DFT results

| crystal | symmetry | functional | theoretical electronic band gap [eV] |
|---|---|---|---|
| CaPd2As4 | I4/mmm | rev-vdW-DF2 | 0.0 |